| Compound | Symmetry | Case | Theory | Remark | Result |
|---|---|---|---|---|---|
| transition state for gas-phase addition of SiH4 to MoO2I2 to form Mo(SiH3O)(OH)I2 | - | singlet path | ωB97X-D3(BJ) | - | unsigned imaginary frequency νi 1445 cm-1; r_Mo–Si (extra reactant–reactant bond) 3.33 angstrom; Mayer bond order of the additional Mo–Si bond between the two reactants 0.27; r_Mo–H (extra reactant–reactant bond) 2.37 angstrom; Mayer bond order of the additional Mo–H bond between the two reactants 0.15; overall charge on the first reactant's atoms by Hirshfeld (stockholder) partitioning -0.05 e |
| amorphous Al2O3 with 7.2 F per nm² | - | Hf atom (bonded to 4 Cl, and to F and O of the surface) of intact adsorbed HfCl4, coverage 0.90 per nm² | HSE06 ΔSCF on r2SCAN+rVV10 geometries | its lab check passed, but had no case like this; one small patch, and a learned potential made the glass; the surface is metastable, as it has a lower form; its calibration, in a metal, may not carry over; at best metastable, as a reacted form is lower; less sure for a transition metal in a compound | Hf 4f7/2 XPS peak position on a binding-energy scale zeroed at the adsorbate-free surface's vacuum level and calibrated with one measured line 23.33 eV |
| clean Ru(0001) surface | - | reaction Hf(NEtMe)4 → C12H31HfN4* + H* (by C-H scission; Hf(NEtMe)4 = tetrakis(ethylmethylamido)hafnium) at a full inhibitor layer of (dimethylamino)trimethylsilane (bound by SiMe3(NMe2) → SiC5H14N* + ½ H2; 1.9 per nm²), less one molecule per cell,, 1.57 nm² cell, gas at 10 Pa | transition-state theory on optB88-vdW//r2SCAN+rVV10 | not checked against measurements; an unconfirmed saddle; assumes that the H is carried off; the inhibitors move aside, over an unknown barrier; with estimated vibrations | log₁₀ of the net reaction rate per surface site (s⁻¹) at 150 °C, side reactions ignored 4.1; log₁₀ of the net reaction rate per surface site (s⁻¹) at 250 °C, side reactions ignored 4.1; log₁₀ of the net reaction rate per surface site (s⁻¹) at 350 °C, side reactions ignored 4.0 |
| gaseous CHBrI | - | name: bromoiodomethyl radical | ωB97X-D3(BJ) | - | energy of zero-point vibrations 0.386 eV |
| clean (001)-oriented monoclinic HfO2 surface | - | O atom (in ClMoO2; bonded to Mo) of reacted MoO2Cl2 (split into ClMoO2 (on Hf and O) and Cl (on Hf)), coverage 0.95 per nm² | HSE06 ΔSCF on r2SCAN+rVV10 geometries | not checked against measurements; the surface is metastable, as it has a lower form; other products may be lower | ΔEB(O 1s) relative to Mo-bonded O in MoO2Cl2 gas -1.97 eV |
| bixbyite indium(III) oxide | - | Rh_In defect, on the 8a site with 6 O neighbours at a mean 2.18 Å | r2SCAN with HSE06 band edges | a further charge may be stable | minimum stable charge state 0.00 e |
| hydroxylated (101) face of α-cristobalite SiO2 with 4.9 OH nm⁻² present as single silanols | - | band of the umbrella of CH3 bonded to N (2 modes per cell) at the reacting site after the step O-Hf(C5H5)(NMe2)2* → O-HfH(C5H5)(NMe2)* + MeN=CH2 (earlier: HfCp(NMe2)3 binds at O-H and loses NMe2 as HNMe2), 1.6 nm² cell | r2SCAN+rVV10 | not checked against measurements; the product may have lower forms | out-of-plane IR intensity per cell 0.7 km/mol |
| P42/nmc-phase ZrO2 whose cation sites are 3.12% Be and whose O sites are 1.56% vacant, the vacancies compensating the dopant | - | stress-free, one quasi-random Zr31BeO63 cell | hybrid DFT (HSE06) | not checked against measurements; the tetragonal cell is distorted, and is tetragonal only on average | theoretical bandgap energy (counting any defect levels) 5.6 eV |
| Al(MeCp) adsorbed on Al/Sc-terminated Al3Sc(111) | - | - | optB88-vdW//rev-vdW-DF2 | the same calculation in rev-vdW-DF2 missed its lab check on binding energies | ΔG of adsorption at 200 °C and a pressure of 10 Pa, harmonic adsorbate model -0.53 eV; ΔG of adsorption at 300 °C and a pressure of 10 Pa, harmonic adsorbate model -0.27 eV; ΔG of adsorption at 400 °C and a pressure of 10 Pa, harmonic adsorbate model -0.02 eV |
| Ga2O3 with an amorphous structure | - | Ga atom (neighbours O at 1.91, 1.92, 1.94, 2.04 and 2.10 Å; nearest metal Ga at 2.98 Å; 4.47 Å from the defect) at an O vacancy (charge +1; the missing O was bonded to 3 Ga; nearest metals Ga at 1.7 Å, Ga at 2.0 Å, Ga at 2.8 Å, Ga at 3.1 Å and Ga at 3.4 Å) | LAK on r2SCAN geometries | not checked against measurements; a learned potential made the glass; it may ionize in a larger cell; the isotropic part lacks core polarization; this form is never the stable one in HSE06 | ⁶⁹Ga isotropic HFC constant 452 MHz; principal ⁶⁹Ga hyperfine coupling constant of smallest magnitude 442 MHz; principal ⁶⁹Ga hyperfine coupling constant of intermediate magnitude 442 MHz; largest-magnitude ⁶⁹Ga A-tensor principal component 470 MHz |
| Cu (copper) | #225 | H adatom on the (111) surface, unreconstructed, with the B step (close-packed, with a triangular microfacet), on the vicinal (332) surface with terraces 11.7 Å wide, one H per 7.6 Å of step, with H in the terrace's middle, in an fcc hollow, bonded to 3 Cu of the terrace | DFT (PBEsol) | converged only to about 0.04 eV | work function change relative to the clean surface 0.03 eV |
| AlMe2Cl adsorbed on fluorinated rutile GeO2(110), with 5.6 terminal F and 5.6 bridging F per nm² | - | coverage 0.93 per nm², intact | RPBE-D3//r2SCAN+rVV10 | not checked against measurements; the gap nearly closes, so it's sensitive to the cell and method; depends on the slab's thickness; at best metastable, as a reacted form is lower in r2SCAN+rVV10 | energy of adsorption from one-half of an isolated [(CH3)2AlCl]2 molecule -0.22 eV |
| rutile TiO2 | - | stress-free, space group P42/mnm | r2SCAN+rVV10 | not checked against measurements | min. lattice const. 2.951 angstrom; intermediate unit-cell dimension 4.584 angstrom; length of the longest unit-cell vector 4.584 angstrom; V_cell/Z 31.00 Å^3; max. displacement from ideal site 0.00 angstrom |
| free-standing (001) slab of polar orthorhombic (Pca21) ZrO2 with 6 cation layers | - | polar axis c, with 2 × (O replaced by 2 F) on each face per 27 Å² cell, faces named by its polarization as cut | LDA on r2SCAN+rVV10 geometries | not checked against measurements | energy of the parent bulk crystal relative to the bulk monoclinic (P21/c) phase 40.1 meV per cation |
| oxygen vacancy (V_O) in amorphous indium gallium zinc oxide with In:Ga:Zn = 1:3:6 | - | mean over sites | HISS + transition-state theory with r2SCAN prefactors | a learned potential made the glass; not checked against measurements | base-10 logarithm of the transition-state-theory rate (per second) for the lowest-barrier vacancy hop, q = +2, 100 °C 2.3; base-10 logarithm of the transition-state-theory rate (per second) for the lowest-barrier vacancy hop, q = +2, 250 °C 5.4; base-10 logarithm of the transition-state-theory rate (per second) for the lowest-barrier vacancy hop, q = +2, 400 °C 7.1 |
| In–P bond oxidation in In(OH)2(H2O)-PH2 (InP cluster model) by aqueous Cl2 | - | 3 further explicit waters, etchant at 1 mol/L, multistep oxidation | ωB97M-V/SMD//B3LYP-D4 | this method missed its lab check; includes the metal's uptake of water; the metal may hold too few waters | Gibbs free energy of association of the separated reactants into the reactant complex at 25 °C 7.8 kJ mol⁻¹; Gibbs energy of the intermediate relative to the separated reactants (with the bond whole and no new group other than water on the metal after the oxidant has split, 25 °C) -235.5 kJ/mol; Gibbs free energy change ΔG on going from the separated reactants to the second TS (In–P scission) at 25 °C -231.8 kJ mol⁻¹; G_rel of the product complex (25 °C, reference: infinitely separated reactants) -356.0 kJ mol⁻¹ |